DFT (PBEsol) predicts that LuYO$_{3}$ in P2/m has a mean bond length at the Lu site for 7-fold coordination of 2.329 angstrom.